Calculated properties

| formula | system | functional | remark | final-state energy relative to the isolated neutral dangling bond and gas-phase H<sub>2</sub> [eV] |
|---|---|---|---|---|
| a Si dangling bond (backed by three O) near the interface of SiO2 on Si(110) | 4.3 Å into the amorphous SiO2 from interface 2, total charge 0, reaction: Si• + H2 → Si-H + H | RPBE | one path at one site in one model; the products have a lower arrangement; the same calculation in HSE06 missed its lab check | 0.93 |